Computed values

the SiH3(NMe2)/Re(0001) adsorption system with no coadsorbates (molecularly adsorbed at 0.95 per nm²) was studied in r2SCAN+rVV10, where its shortest bond length between an Si atom of the adsorbate and an Re atom of the surface equals 2.46 Å, its shortest bond length between an N atom of the adsorbate and an Re atom of the surface equals 2.30 Å, its shortest bond length between an H atom of the adsorbate and an Re atom of the surface equals 1.77 Å, its maximum change in Si–H bond length upon adsorption equals 0.266 Å, its maximum change in Si–N bond length upon adsorption equals 0.099 Å and its maximum change in C–N bond length upon adsorption equals 0.023 Å.
The reaction O-AlMe(OiPr)* + N2H4 → O-Al(OiPr)(NHNH2)* + CH4 (co-reactant's ligand exchange; following O-H* + AlMe2(OiPr) → O-AlMe(OiPr)* + CH4; the grafted Al is bonded to one O and one OH of the surface) on (101)-oriented alpha-cristobalite SiO2 with a silanol number of 4.9 OH/nm2 (all single silanols) (simulation box cross-sectional area: 1.63 nm2) was studied in r2SCAN+rVV10 (remark: not checked against measurements), where its reaction energy with reactants and products at infinite separation equals -0.70 eV, its reaction energy from separated reactants to separated products at the most favorable site found equals -1.20 eV, its E(adsorbed products before desorption) − E(separated reactants) equals -0.86 eV and its energy required to desorb the gaseous product equals 0.16 eV.
The Y_Al–Si_Al center in wurtzite AlN [#186] (charge +1, atom: Y with 5 N at 2.15 to 2.88 Å, part of the defect) was studied in r2SCAN ΔSCF (remark: such values missed their lab check, which had only other elements), where its Y 3d BE shift referenced to the yttrium-on-aluminum defect with charge 0 equals 0.59 eV, its initial-state contribution to the Y 3d core-level shift relative to substitutional Y on the Al site in charge state 0 equals 0.59 eV and its final-state relaxation contribution to the Y 3d BE shift (reference: Y on the Al sublattice at charge 0) equals 0.00 eV.
Within r2SCAN+rVV10, one Cd atom on free-standing monolayer 1H-WS2 with two neighbouring empty S columns (at the transition state for passing through) is found to have an atom-to-midplane distance of the sheet of 0.00 Å, an atoms-in-molecules (AIM) charge on Cd of 0.32 e, a μ_Cd (Hirshfeld) of 0.00 μ_B, a N↑ − N↓ of 0.0 μ_B, a d_min(Cd–W) of 2.59 Å and an E_def of the sheet of 2.94 eV.
Within r2SCAN molecular dynamics, one impact of a neutral 25 eV He atom on pristine W(100) (incidence: normal, impact parameters: 1.63 Å (first-layer W) and 1.06 Å (W, 1.5 Å deep), slab temperature: 0 K, depth origin: topmost host atom, positive downward) (remark: one trajectory, not a mean) is found to have an instantaneous projectile kinetic energy (t = 12.2 fs) of 15.41 eV, an instantaneous projectile kinetic energy (t = 14.7 fs) of 15.51 eV, an instantaneous projectile kinetic energy (t = 26.1 fs) of 1.49 eV, an instantaneous projectile kinetic energy (t = 56.6 fs) of 10.54 eV, an instantaneous projectile kinetic energy (t = 114 fs) of 6.09 eV and an instantaneous projectile kinetic energy (t = 215 fs) of 2.46 eV.
Within rev-vdW-DF2, a 4-atom Co cluster on the β-Si3N4(10-10) surface terminated by 4.5 NH2 and 4.5 NH per nm² (best structure from the search, no reaction with the substrate) (remark: the same calculation in r2SCAN+rVV10 missed its lab check; may include a change of the surface itself; an atom lies within the surface; the flat form isn't level) is found to have an E_detach (one atom to an isolated adatom) of 2.56 eV.
Within HSE06-D3(BJ)//r2SCAN+rVV10, the etch step *GaBr2 + HBr(g) → *GaBr2-Br + H (on 1 O) (HBr splitting its H-Br bond; once the site has reacted with 2 HBr) on bare β-Ga2O3(010) (1.37 nm² cell) (remark: the surface is metastable, as it has a lower form) is found to have a computed pre-reaction bandgap of the thin slab with surface states of 3.08 eV, a vacuum-aligned HOMO level of the starting slab of -7.26 eV and a slab LUMO energy vs. vacuum before the reaction step of -4.18 eV.
Within r2SCAN on HSE06 geometries, F on C's site next to P on C's site in 4H-SiC [P63mc] (4H polytype, charge +1, spin 1/2, on the quasi-cubic site of C and the quasi-cubic site of C, about C1 symmetry, nucleus: Si with 3 C at 1.86 to 1.88 Å, with the most spin) (remark: the isotropic part lacks core polarization) is found to have a ²⁹Si Fermi contact term of -424 MHz and an axial spin-dipolar term b of the ²⁹Si A-tensor (A∥ = a_iso + 2b) of -54.7 MHz.
The V_O–La_Al center in α-Al2O3 [#167] (charge -1, spin 1/2, about C1 symmetry, nucleus: O with 4 Al at 1.86 to 2.06 Å, 2.9 Å from the atom with the most spin) was studied in r2SCAN on HSE06 geometries, where its ¹⁷O C_Q equals 2.65 MHz and its atomic spin population (Voronoi partitioning) equals 0.024 electrons.
One H2 molecule in amorphous GeSe network (guest in the most stable position of one cell, its centre 2.91 Å from the nearest atom of the empty glass, nearest guest–host pair H–Se at 2.75 Å) was studied in PBE0-D3(BJ) on r2SCAN+rVV10 geometries (remark: not checked against measurements; a learned potential made the glass), where its E_sol (vs. free gas, < 0 if bound) equals -0.07 eV.
Within rev-vdW-DF2, an ordered monolayer of the phosphonic acid C7H9O3P (R-PO(OH)2 → RPO3H* + ½ H2, R = benzyl) on bare Ag(111) (4.63 molecules per nm², 2 per cell) (remark: this kind of calculation missed its lab check) is found to have a monolayer height, measured from the uncoated surface's highest atom to the molecules' highest atom with H omitted of 8.2 Å.
an extra C atom in amorphous W64B20N16 (in one cell, at the most stable site, with nearby atoms W 2.12, W 2.12, W 2.13, W 2.13, W 2.21, W 2.21 Å away) was studied in r²SCAN (remark: a learned potential made the glass), where its frequency of the lowest of three localized C vibrations with the host held fixed equals 569 cm⁻¹, its middle of the three C normal-mode frequencies in a rigid host equals 714 cm⁻¹ and its vibration frequency of the stiffest of the three carbon modes in a static host equals 733 cm⁻¹.
The removal of one surface atom as SiO(g) on rearranged form of bare C54-TiSi2(001), after adsorbing 0.6 O per nm² (1.57 nm² cell) was studied in r2SCAN+rVV10 (remark: not checked against measurements; a rebuilt layer, which a real surface needn't reach; an upper bound), where its removal energy at the easiest site found, with any ligands taken from the surface equals 4.40 eV.
Within transition-state theory on r2SCAN+rVV10, a single Ga adatom on Si(111), with one Cl on each top Si atom (remark: this method missed its lab check on barriers; may depend on the cell and k-mesh) is found to have a per-path rate constant for hopping in the lowest-barrier direction at 25 °C of 6e+09 s⁻¹, a per-path rate constant for hopping in the lowest-barrier direction at 100 °C of 1.9e+10 s⁻¹ and a per-path rate constant for hopping in the lowest-barrier direction at 250 °C of 6.9e+10 s⁻¹.
A Ga atom (bonded to 4 O at 1.80 to 1.85 Å) in a-Ga-Zn-O (cation ratio Ga:Zn = 1:2) (defect-free quenched configuration #7) was studied in LAK on r2SCAN geometries (remark: such values missed their lab check; a learned potential made the glass), where its ⁷¹Ga quadrupole coupling C_Q (eQV_zz/h) equals 17.3 MHz.
a Ga vacancy near the interface between Al2O3 and As-terminated In0.5Ga0.5As(001) (8.3 Å deep in In0.5Ga0.5As, measured from interface 1 (upper As-terminated (001) face of In0.5Ga0.5As against Al2O3), 4 As neighbours) was studied in HSE06 (remark: one site in one model; shallow levels aren't counted; the defect moves or rebonds away from this site), where its charge state stable throughout the band gap of In0.5Ga0.5As equals 1 e.
Within RPBE//rev-vdW-DF2, the reaction Cu(hfac)(vtms)* → Cu(CF3C(O)CC(CF3)O)(vtms)* + H* on Cu(111) (hfac: hexafluoroacetylacetonate, vtms: vinyltrimethylsilane, SiC5H12) (remark: this method puts whole depositions too far uphill) is found to have a ΔE of reaction with adsorbates at infinite separation of 0.82 eV.
The reaction Hf(Me2amd)* + H(Me2amd)(g) → Hf(Me2amd)2* + H* (on O) (Me2amd = N,N'-dimethylacetamidinate) at a top Hf atom (originally bonded to 6 O) on bare monoclinic HfO2(-111) (1.31 nm² cell) was studied in HSE06-D3(BJ)//r2SCAN+rVV10 (remark: not checked against measurements; a state may be metastable), where its ligand uptake energy (negative = exothermic) equals -0.96 eV.
The H_i–V_O center in m-HfO2 (O site with 3 Hf ligands, mean bond length 2.08 Å, net spin moment 1 μB when the charge is +2 and 0 μB when it is +1, metastable geometry at charge +1) was studied in DD-r2SCAN (remark: one charge is never the lowest (negative U); the pair isn't bound at some charges; the host also self-traps holes; such values missed their lab check), where its vertical emission energy for radiative hole capture at charge state +1 equals 3.41 eV and its vertical excitation energy from the VBM to the defect level, initial charge state +2 equals 5.53 eV.
a single silver atom on the (0001) face of zinc was studied in RPBE (remark: the same calculation in r2SCAN+rVV10 missed its lab check on metal adatoms), where its adatom binding energy relative to the free atom (negative = bound) equals -1.166 eV.
Within RPBE on rescaled r2SCAN geometries, (111) cleavage through a layer of substitutional Ni on Au sites in Au [#225] (3.39 Ni atoms/nm² (1 per 4 primitive surface cells), charge-neutral supercell, cleaved between atomic layers 2.38 Å apart) (remark: not checked against measurements; may be of another magnetic state) is found to have a relaxed W_sep (total for the two surfaces) of 1.317 J/m².
CHCHCHCCH adsorbed on CoSi2(110) exposing both Co and Si atoms was studied in RPBE//rev-vdW-DF2 (remark: the same calculation in rev-vdW-DF2 missed its lab check), where its formation energy (reference species: CH4(g), H2(g)) equals 6.77 eV.
A C atom (in C5H5Mg; bonded to H, 2 C and Mg; one of 5 alike) of the adsorbed product of the step O-H* + MgCp2 → O-Mg(C5H5)* + CpH on surface-hydroxylated bixbyite-structured In2O3(111) bearing 3.4 bridge-bonded OH per nm² (coverage 0.56 × 10¹⁴ cm⁻²) was studied in r2SCAN+rVV10 (remark: the product may have lower forms), where its C-H bond distance equals 1.08 Å, its r(C-C) equals 1.42 Å, its C-Mg bond distance equals 2.34 Å and its height z (z = 0 at the top heavy atom of the adsorbate-free surface) equals 3.6 Å.
Within r2SCAN molecular dynamics, a knocked-on molybdenum atom in MoS2 (2H polytype, 6 S bonds, 150-atom cell, 0 K, lattice relaxed with r2SCAN+rVV10, recoil direction [-1 0.73 0.27 -0.02], 55° from a bond, straight path passing 0.8 Å from the Mo atom 3.1 Å ahead, single trajectory, initial kinetic energy 42.8 eV) is found to have a potential energy relative to the perfect crystal at 763.85 fs of 20.27 eV and a potential energy relative to the perfect crystal at 1147.28 fs of 16.79 eV.